SrIn3Ga (I4mm); r2SCAN; interband ε2 at 0.5 eV: 58; interband ε2 at 0.75 eV: 21; interband ε2 at 1 eV: 18; interband ε2 at 1.25 eV: 25; interband ε2 at 1.5 eV: 33; interband ε2 at 2 eV: 28
La12Ru6Bi (Im-3); r2SCAN; interband ε2 at 3 eV: 16; interband ε2 at 5 eV: 7.1
NdCoAl4 (Pmma); r2SCAN; interband ε2 at 3 eV: 19; interband ε2 at 5 eV: 9.1
MgTiIrPt (I-4m2); r2SCAN; interband ε2 at 0.5 eV: 29; interband ε2 at 0.75 eV: 24; interband ε2 at 1 eV: 22; interband ε2 at 1.25 eV: 24; interband ε2 at 1.5 eV: 30; interband ε2 at 2 eV: 26
HfPt6In (P4/mmm); r2SCAN; interband ε2 at 0.5 eV: 16; interband ε2 at 0.75 eV: 22; interband ε2 at 1 eV: 32; interband ε2 at 1.25 eV: 26; interband ε2 at 1.5 eV: 28; interband ε2 at 2 eV: 34
SrMg6Ga2 (P4/mmm); r2SCAN; interband ε2 at 3 eV: 7.8; interband ε2 at 5 eV: 1.9
Mg5Pt (Pmma); r2SCAN; interband ε2 at 3 eV: 4.3; interband ε2 at 5 eV: 2.1
Sr3Au3Zn8 (C2/m); r2SCAN; interband ε2 at 3 eV: 8.5; interband ε2 at 5 eV: 5.1
SrCaPd2Sn4 (Amm2); r2SCAN; interband ε2 at 0.5 eV: 36; interband ε2 at 0.75 eV: 29; interband ε2 at 1 eV: 16; interband ε2 at 1.25 eV: 15; interband ε2 at 1.5 eV: 15; interband ε2 at 2 eV: 16
Ba6Sb3O2 (I4/mmm); r2SCAN+rVV10; interband ε2 at 3 eV: 4.7; interband ε2 at 5 eV: 5.8
TiRu6Si5 (Cmmm); r2SCAN; interband ε2 at 0.5 eV: 34; interband ε2 at 0.75 eV: 17; interband ε2 at 1 eV: 17; interband ε2 at 1.25 eV: 16; interband ε2 at 1.5 eV: 14; interband ε2 at 2 eV: 13
HfNi6Ge4 (P-6m2); r2SCAN; interband ε2 at 0.5 eV: 48; interband ε2 at 0.75 eV: 43; interband ε2 at 1 eV: 29; interband ε2 at 1.25 eV: 32; interband ε2 at 1.5 eV: 25; interband ε2 at 2 eV: 22
La2Ni4ZnP3 (P-4m2); r2SCAN; interband ε2 at 3 eV: 11; interband ε2 at 5 eV: 8.9
VCo3In2 (P4/mmm); r2SCAN; interband ε2 at 3 eV: 17; interband ε2 at 5 eV: 12
ScCoB4 (Pbam); r2SCAN; interband ε2 at 3 eV: 14; interband ε2 at 5 eV: 9.2
Ta5Ru6Pd (Immm); r2SCAN; interband ε2 at 3 eV: 30; interband ε2 at 5 eV: 16
Zr2Ni2Ge (C2/c); r2SCAN; interband ε2 at 3 eV: 14; interband ε2 at 5 eV: 11
SrPdPtGe2 (I-4m2); r2SCAN; interband ε2 at 3 eV: 8.9; interband ε2 at 5 eV: 6.2
Au2Zn8In (C2/m); r2SCAN; interband ε2 at 3 eV: 10; interband ε2 at 5 eV: 2.4
Nb6VW2 (C2/m); r2SCAN; interband ε2 at 3 eV: 19; interband ε2 at 5 eV: 22
La6InSe5 (C2/m); r2SCAN+rVV10; interband ε2 at 3 eV: 3.7; interband ε2 at 5 eV: 6.4
TiNiSi-type TbPdAl; r2SCAN; interband ε2 at 0.5 eV: 44; interband ε2 at 0.75 eV: 36; interband ε2 at 1 eV: 39; interband ε2 at 1.25 eV: 36; interband ε2 at 1.5 eV: 30; interband ε2 at 2 eV: 18
LaLuO2 (R-3m); r2SCAN; interband ε2 at 3 eV: 2.6; interband ε2 at 5 eV: 1.6
Sc4Rh2PtIn (R-3m); r2SCAN; interband ε2 at 0.5 eV: 88; interband ε2 at 0.75 eV: 45; interband ε2 at 1 eV: 22; interband ε2 at 1.25 eV: 13; interband ε2 at 1.5 eV: 8.8; interband ε2 at 2 eV: 6.5